Simulation summary

Benzaldehyde adsorbed on a-Si₃N₄ surface bearing 4.3 NH₂ groups and 4.3 NH groups per nm² (surface cell area 1.16 nm²) was studied in transition-state theory on rev-vdW-DF2//r²SCAN+rVV10 (remark: not checked against measurements; one patch of a glass that a learned potential made; the slab has a lower form), where its Arrhenius desorption activation energy of the intact molecule at 250 °C equals 0.61 eV, its common logarithm of k_des in s⁻¹ for the molecularly adsorbed species leaving intact at 150 °C equals 9.9, its common logarithm of k_des in s⁻¹ for the molecularly adsorbed species leaving intact at 250 °C equals 11.3, its common logarithm of k_des in s⁻¹ for the molecularly adsorbed species leaving intact at 350 °C equals 12.3 and its common logarithm of k_des in s⁻¹ for the molecularly adsorbed species leaving intact at 450 °C equals 12.9.

HfO₂:Co (Pca2₁, 3.12% cation-site substitution, 1.56% of O sites vacant for charge balance) (σ = 0, Hf₃₁CoO₆₃ SQS (one configuration), monodomain, direction 1 = longest axis, direction 3 = +P defined from the fluorite structure) was studied in HSE06 (remark: not checked against measurements), where its piezoelectric coefficient d33 equals -1.4 pm/V, its piezoelectric coefficient d31 equals -3.9 pm/V, its piezoelectric coefficient d32 equals -1.8 pm/V, its piezoelectric coefficient d15 equals -3.7 pm/V, its piezoelectric coefficient d24 equals 5.5 pm/V and its thin-film piezoelectric coefficient d33,f along c, substrate-clamped equals -2.97 pm/V.

Within PBEsol ΔSCF on r²SCAN+rVV10 geometries, a C atom (in C3H5O2; bonded to 2 H and 2 C) of reacted EtCOOH (split into C3H5O2 (on Si) and H (on O)) on dried amorphous SiO2, with strained, exposed Si and 1.4 free OH per nm² (coverage 0.69 per nm²) (remark: not checked against measurements; one small patch, and a learned potential made the glass; the surface is metastable, as it has a lower form; other products may be lower) is found to have a core-level C 1s binding-energy shift (relative to C bonded to 2 H and 2 C in gaseous EtCOOH) of -0.01 eV.

the aqueous cleavage of the Ga-O bond of Ga(OH)2(H2O)-OGa(OH)2(H2O) (a cluster model of Ga2O3) by water (helped by NH3) (3 further explicit waters, etchant at 1 mol/L, hydrolysis) was studied in ωB97M-V/SMD//B3LYP-D4 (remark: this method missed its lab check; includes the metal's uptake of water; the metal may hold too few waters; forms with a further bridge, which can be much lower, were left out), where its electronic energy of the pre-reaction complex with respect to the separated reactants equals -116.8 kJ/mol, its TS electronic energy relative to free reactants (Ga-O bond breaking) equals -87.3 kJ/mol and its electronic energy of the exit-channel complex relative to the separated-reactant asymptote equals -99.3 kJ/mol.

Within r²SCAN+rVV10, one H2 molecule in SiOₓ glass (x = 1.75, simulated as Si₄₀O₇₀) (at the bottleneck of one simulation cell, within a ring of 8 Si and 7 O, centered 2.19 Å from the nearest atom of the unperturbed glass, shortest contact H···O 2.22 Å) (remark: not checked against measurements; the glass is a bond-switching model) is found to have an ETS − E_gas for permeation (TS: highest point of the easiest path through the glass, gas: free-gas reference state) of 0.38 eV, a diffusion activation energy ED (maximum along the most favourable pathway through the glass, measured from the most stable site) of 0.52 eV and a ZPE correction to the permeation barrier of 0.11 eV.

Within PBEsol on r²SCAN+rVV10 geometries, a ferroelectric Pca2_1 Hf₀.₅Zr₀.₅O₂(111) film sandwiched between Ru(0001) electrodes under short-circuit conditions (6 cation planes thick, ordered alloy, hcp Ru strained to fit the film, abrupt single-domain model, polarization counted from cubic fluorite, with La in place of all the outermost cations and 1/2 O removed for each outermost cation at its top interface, polarized toward the top interface) (remark: not checked against measurements) is found to have an out-of-plane electric field E_film (negative if opposed to the polarization P) of 2.9 MV/cm.

wurtzite AlN alloyed with Ca and Si at 8.33% and 8.33% of the cation sites, respectively ((0001) film, equibiaxial strain +3%, one SQS realization, cell contents Al₄₀Ca₄Si₄N₄₈) was studied in r²SCAN+rVV10, where its average Bader charge per Al atom equals 2.49 e, its average Bader charge per Ca atom equals 1.44 e, its average Bader charge per Si atom equals 3.10 e and its average Bader charge per N atom equals -2.45 e.

Within LDA, w-AlN:Sc with Sc at 16.7% of cation sites (fully relaxed, single Al₄₀Sc₈N₄₈ SQS, single domain) is found to have a piezoelectric coefficient d33 of 12.9 pm/V, a piezoelectric coefficient d31 of -4.9 pm/V, a piezoelectric coefficient d15 of -3.0 pm/V and a thin-film piezoelectric coefficient d33,f along c, substrate-clamped of 8.10 pm/V.

Y-substituted Al₀.₇₅Sc₀.₂₅N in the layered hexagonal phase, kept flat, with Y at 8.33% cation-site occupancy (film constrained in plane to the (0001) net of the wurtzite phase, equibiaxial strain -1%, alloy modeled by one Al₃₂Sc₁₂Y₄N₄₈ SQS) was studied in HSE06 on r²SCAN+rVV10 geometries (remark: not checked against measurements), where its top of the valence band relative to that in the wurtzite film after aligning at the anion sites equals 1.30 eV and its CBM relative to the wurtzite film's CBM (anion-aligned) equals -0.69 eV.

Within RPBE//r²SCAN+rVV10, the reaction Al* + 3 F* + 3 C2H6(g) → Al(C2H5)3(g) + 3 HF(g) at the added Al atom (originally bonded to 5 F) on α-AlF₃(011̄2) with a single AlF₃ ad-unit (1.92 nm² supercell) (remark: r2SCAN+rVV10 missed its lab check on which materials etch) is found to have an energy change of the overall reaction per etched atom of 7.81 eV.

Within PBEsol, the band of the N-C stretch of CH2 bonded to C and N (mixed with the N-C stretch of CH3 bonded to N; skeletal bend at Hf bonded to three N and O; one mode per cell) at the reacting site after the step O-H* + Hf(NEtMe)4 → O-Hf(NEtMe)3* + HNEtMe on Si(100)-(2×1) with coadsorbed OH and H (one pair per dimer, all OH along one edge of the dimer row) (1.2 nm² surface cell) (remark: the product may have lower forms) is found to have a harmonic normal-mode frequency of 1153 cm-1.

Within rev-vdW-DF2//r²SCAN+rVV10, ZnEt2 adsorbed on AlN(0001), with NH2 on three in four of the top Al atoms and NH3 on the rest (coverage 1.00 per nm², intact) (remark: not checked against measurements; the slab has an unscreened polarization field) is found to have an E_slab+ads − E_slab − E_ads,free of -0.47 eV.

orthorhombic TaNi₂Te₂ (Pnma) (at the r2SCAN equilibrium geometry, lattice constants ordered b < a < c) was studied in LAK (remark: without dispersion, so weakly bound layers or chains may lie too far apart), where its ⟨vF⟩ equals 3.94 ×10⁵ m/s.

the reaction cyclo[CH(SiCl₂)CHCHCHCH]* → cyclo[CH(SiCl)CHCHCHCH]* + Cl* on Si-terminated NbSi₂(101̄2) was studied in r²SCAN+rVV10//rev-vdW-DF2 (remark: the same calculation in rev-vdW-DF2 missed its lab check), where its forward activation barrier from the adsorbed reactant equals 0.16 eV.

ZnO:Mg (P63mc, [Mg] = 1.2×10²¹ cm⁻³, 2.78% of Zn sites) (neutral dopants arranged periodically, fixed undoped r2SCAN cell, without spin-orbit interaction) was studied in LAK on r²SCAN geometries (remark: not checked against measurements), where its number of free charge carriers in the host bands per impurity atom equals 0.00.

The Zn_In–Hᵢ center in bixbyite In₂O₃ (Ia3̄) (charge +1, spin 1/2, on the In site with 6 O at a mean 2.19 Å, about C1 symmetry, nucleus: Zn with 4 O at 1.97 to 2.12 Å, part of the defect, 2.61 Å from the atom with the most spin) was studied in r²SCAN on HSE06 geometries (remark: the isotropic part lacks core polarization), where its a_iso(⁶⁷Zn) equals -21.7 MHz and its b(⁶⁷Zn) (hyperfine convention A∥ = a + 2b) equals 2.43 MHz.

Within r²SCAN+rVV10, HfO₂ in the tetragonal P42/nmc structure with Mg replacing 3.12% of the cations, charge-balanced by vacancies on 1.56% of the O sites (zero stress, one Hf₃₁MgO₆₃ special quasirandom structure (SQS)) (remark: not checked against measurements) is found to have a shortest cell edge in the pseudocubic setting of 5.052 Å, an intermediate pseudo-cubic cell parameter of 5.054 Å and a longest edge of the pseudocubic cell of 5.162 Å.

Within PBEsol, structurally amorphous Pt₂Si (quenched from the melt) (remark: even the perfect host changes shape in PBEsol, so it may not keep this structure; a learned potential made the glass) is found to have a typical dNN(Si–Si) of 3.18 Å, a typical d(Si–nearest Pt) of 2.36 Å and a typical dNN(Pt–Pt) of 2.75 Å.

cod adsorbed on Ir(211) (cod: 1,5-cyclooctadiene) was studied in rev-vdW-DF2 (remark: this method missed its lab check on binding energies), where its Gibbs free energy change on adsorption (harmonic) at 200 °C and 10 Pa equals -1.82 eV, its Gibbs free energy change on adsorption (harmonic) at 300 °C and 10 Pa equals -1.52 eV and its Gibbs free energy change on adsorption (harmonic) at 400 °C and 10 Pa equals -1.23 eV.

Within a collision-limit estimate on ωB97M-V//PBE0-D3(BJ), the gas-phase reaction Zr(NMe2)3(OCH2CF3) → Zr(NMe2)3 + OCH2CF3 (remark: not checked against measurements) is found to have a log10(k∞,max/s⁻¹) at 200 °C of -36.0, a log10(k∞,max/s⁻¹) at 300 °C of -26.2 and a log10(k∞,max/s⁻¹) at 400 °C of -19.3.

A Ga atom (neighbours O at 1.83, 1.91, 1.99, 2.03 and 2.20 Å; nearest metal Zn at 2.98 Å; 2.49 Å from the defect) at an O vacancy (charge +2; the missing O was bonded to 1 In, 1 Ga and 2 Zn; nearest metals Zn at 1.7 Å, In at 2.3 Å, Ga at 2.5 Å, Zn at 3.1 Å and Zn at 3.3 Å) in amorphous In-Ga-Zn-O (In:Ga:Zn = 1:1:2) was studied in LAK ΔSCF on r²SCAN geometries (remark: not checked against measurements; a learned potential made the glass; includes a lasting rearrangement of the glass; without the cell's charged background, about 0.2 eV higher per unit of positive charge), where its Ga 2p BE shift vs. mean Ga BE of the defect-free film equals 0.34 eV.

Within rev-vdW-DF2, Si in place of one Ti atom 1.0 Å below the Si-terminated C54-TiSi2(111) surface (axes a < b < c) (remark: this method missed its lab check on pure metals; the clean surface is partly reconstructed; a whole plane shifted sideways, so it may depend on the slab's size) is found to have an E_f(Si_Ti) with respect to solid Si and Ti of 2.62 eV and a segregation energy ΔE_seg referenced to a like site 4.7 Å beneath the surface (negative values favour this site) of -1.43 eV.

Within r²SCAN, interstitial Si near the interface of SiO2 on Si3N4 (6.6 Å into the amorphous Si3N4 from interface 2, bonded to 4 N at charge +4, bonded to 1 H + 2 N + 1 Si at charge -2, Fermi level at the VBM of amorphous Si3N4, against Si) (remark: one site in one model; includes a wider rearrangement of the stack; the defect moves or rebonds away from this site; not converged with the cell's size; not checked against measurements) is found to have an E^f (q = +4) of -2.91 eV and an E^f (q = -2) of 5.21 eV.

Within r²SCAN, a Ga atom (bonded to 4 O; 3.61 Å from the defect) at an O vacancy holding one H (charge -1; as H on metal; the missing O was bonded to 2 Ga and 2 Zn; nearest metals Ga at 1.8 Å, Ga at 2.2 Å, Zn at 2.4 Å, Zn at 2.6 Å and Zn at 2.9 Å) in amorphous In-Ga-Zn-O (In:Ga:Zn = 1:3:6) (remark: not checked against measurements; a learned potential made the glass; metals trap two of the electrons, and in HSE06 such forms are almost never as stable as charge +1; without the cell's charged background, about 0.2 eV higher per unit of positive charge; with the core hole its sign may differ) is found to have an initial-state Ga 1s core-level shift (CLS) from the mean Ga binding energy in the defect-free film of 0.41 eV and a defect-induced initial-state shift in the Ga 1s binding energy of the same atom of 0.00 eV.

Within r²SCAN + Landauer transport, manganese at a Σ5 (001) twist grain boundary in face-centered cubic rhodium (replacing Rh, 2.77 solute atoms per nm²) (remark: this method missed its lab check on pure metals' clean boundaries; what a magnetic solute adds depends strongly on the functional; may not be converged) is found to have a solute-induced increase in specific grain boundary resistance of 0.103 fΩ m², a resistance-area product of 0.501 fΩ m², a mean electron reflection probability of 54.4 % and a conductance per area from the Landauer formula of 1.085 ×10¹⁵ S/m².

The reaction GeH3* → GeH* + H2(g) (elimination from an adsorbed fragment; the group's H leaves with one of its own H atoms) at the two atoms of one dimer (Ge-GeH3 and Ge-H) on Ge(001)-(2×1):H surface, apart from the reacting sites (2.56 nm² supercell) was studied in transition-state theory on rev-vdW-DF2//r²SCAN+rVV10 (remark: not checked against measurements; a higher saddle may lie on the way; the surface rearranged as it relaxed), where its log10[k(300 °C)/s⁻¹] equals 0.1, its log10[k(400 °C)/s⁻¹] equals 2.1 and its log10[k(500 °C)/s⁻¹] equals 3.5.

The Hᵢ–Nᵢ center in m-HfO₂ (charge +1, spin 1/2, about C1 symmetry, nucleus: O with 3 Hf at 2.05 to 2.16 Å, 2.4 Å from the atom with the most spin) was studied in HSE06 (remark: this charge is never the stable one), where its smallest-magnitude principal value of the ¹⁷O hyperfine tensor equals -5.81 MHz, its principal component of A(¹⁷O) with the second-largest magnitude equals -6.05 MHz, its oxygen-17 hyperfine interaction tensor eigenvalue farthest from zero equals -55.1 MHz and its A_iso^core(¹⁷O) equals 13.8 MHz.

The reaction [C4H3N]H* + Hf(NMe2)4 → [C4H3N]Hf(NMe2)3* + HNMe2 (Hf(NMe2)4 = tetrakis(dimethylamido)hafnium) at a full inhibitor layer of pyrrole (bound by pyrrole → C4H4N* + ½ H2; 4.7 per nm²), less one molecule per cell, on bare W(110) (1.48 nm² cell, gas at 10 Pa) was studied in transition-state theory on rev-vdW-DF2//r²SCAN+rVV10 (remark: not checked against measurements; with estimated vibrations), where its log₁₀ of the net reaction rate per surface site (s⁻¹) at 150 °C, side reactions ignored equals 2.5, its log₁₀ of the net reaction rate per surface site (s⁻¹) at 250 °C, side reactions ignored equals 0.7 and its log₁₀ of the net reaction rate per surface site (s⁻¹) at 350 °C, side reactions ignored equals -0.5.

Within DD-PBE0 on HSE06 geometries, the F_O defect in alpha-Al₂O₃ (charge 0, spin 1/2, about C2 symmetry, nucleus: Al with 5 O at 1.82 to 2.02 Å, with the most spin, mean of 2 alike) (remark: this charge is never the stable one) is found to have an e²qQ/h of ²⁷Al of -5.48 MHz and a ∫(ρ↑ − ρ↓) dV over the atom's Voronoi cell of 0.218 electrons.

Within a collision-limit estimate on ωB97M(2)//PBE0-D3(BJ) with Lindemann falloff, the gas-phase reaction CH3CH(CH3)NHCCH → CH3CHCH3 + CHCNH (remark: not checked against measurements) is found to have a log10(k_max / s⁻¹) at 300 °C in 100 Pa N₂, with k_max an upper bound on the rate constant of -7.2.

Within ωB97M-V//ωB97X-D3(BJ), gaseous Ru(iPrCp)2 (name: bis(isopropylcyclopentadienyl)ruthenium) (remark: not checked against measurements) is found to have an adiabatic ionization energy (AIE) of 6.87 eV.

lanthanum and scandium co-doped monoclinic HfO₂ (P21/c) on 6.25% and 6.25% of cation sites respectively, with 3.12% of O sites vacant for charge compensation (zero stress, one Hf₂₈La₂Sc₂O₆₂ special quasirandom structure (SQS)) was studied in PBEsol (remark: not checked against measurements), where its energy relative to the polar orthorhombic Pca2_1 phase equals -39.3 meV per formula unit.